H2O2 adsorbed on bare monoclinic HfO2(-111) (coverage 0.76 per nm², intact) was studied in r²SCAN+rVV10 (remark: at best metastable, as a reacted form is lower in r2SCAN+rVV10), where its E_ads (negative for stable adsorption) equals -1.59 eV. Within detailed balance with unit sticking on optB88-vdW//rev-vdW-DF2, cyclo[C(CH3)(SiH3)CHCHCHCH] adsorbed on Sc/Si-terminated ScSi(010) (axes c < a < b) (remark: the same calculation in rev-vdW-DF2 missed its lab check on binding energies; the program warned about an electronic state) is found to have a desorption rate constant at 200 °C, log10(k/s⁻¹) of -4.9, a desorption rate constant at 300 °C, log10(k/s⁻¹) of -0.8 and a desorption rate constant at 400 °C, log10(k/s⁻¹) of 2.0. O_i in a supercell of m-HfO2(001) between Ti3AlC(001) electrode slabs (1.9 Å from the outermost atomic plane of the electrode at interface 1, 7.5×10¹³ cm⁻²) was studied in GGA-PBEsol (remark: one site in one model), where its number of electrons donated to the metal gate by the defect, Bader partitioning equals -0.81 and its atoms-in-molecules (AIM) net charge on the oxygen atom equals -1.49 e. The band of the O-H stretch of hydrogen-bonded OH bonded to Si (the higher in wavenumber of 2 such; one mode per cell) at the reacting site after the step Hf-O-H* + SiCl4 → Hf-O-SiCl3* + HCl (earlier: HfCl4 binds at O-H and loses Cl as HCl, then H2O replaces the grafted group's Cl with OH, releasing HCl (three times)) on α-cristobalite SiO2(101) with a single-silanol density of 4.9 nm⁻² (slab model with a cell area of 1.6 nm²) was studied in r²SCAN+rVV10 (remark: not checked against measurements; the product may have lower forms), where its infrared intensity per cell for polarization perpendicular to the surface equals 230 km/mol. Within LC-ωPBE-D3(BJ)/SMD//B3LYP-D4 with no outer waters, the aqueous-phase ligand exchange between [MoOF2(OH)(H2O)2] and HF yielding [MoOF3(H2O)2] + H2O (remark: not checked against measurements, and ωB97M-V/SMD's mean absolute error on binding constants is 8.1 log units; a structure keeps a stray imaginary mode) is found to have a decimal logarithm of the equilibrium constant K at 25 °C of 7.5. H2O adsorbed on amorphous Si3N4 with 4.3 NH2 and 4.3 NH per nm² (molecular adsorption, coverage 0.86 nm⁻²) was studied in r²SCAN+rVV10 (remark: not checked against measurements; one small patch, and a learned potential made the glass; the surface is metastable, as it has a lower form), where its E_ads (negative for stable adsorption) equals -0.75 eV. the aqueous cleavage of the Si-O bond of Si(OH)3-OGe(OH)3 (a cluster model of SiGe's oxide) by OH⁻ (3 further explicit waters, etchant at 1 mol/L, associative path) was studied in PBE0-D3(BJ)/SMD//B3LYP-D4 (remark: this method missed its lab check), where its reactant-complex free energy at 25 °C, referenced to the free reactants equals -30.4 kJ/mol, its free energy of TS1 (Si–O formation with H transfer) relative to the isolated reactants at 25 °C equals 22.5 kJ/mol, its free energy ΔG of the reaction intermediate referenced to infinitely separated reactants (adduct, 25 °C) equals -0.1 kJ/mol, its Gibbs free energy change ΔG on going from the separated reactants to the second TS (Si–O scission) at 25 °C equals 19.8 kJ/mol and its ΔG(separated reactants → product complex) at 25 °C equals -24.6 kJ/mol. Within r²SCAN, ScCu2Si2 (I4/mmm) (r2SCAN structure) is found to have a Fermi velocity averaged over the Fermi surface of 7.73 ×10⁵ m/s.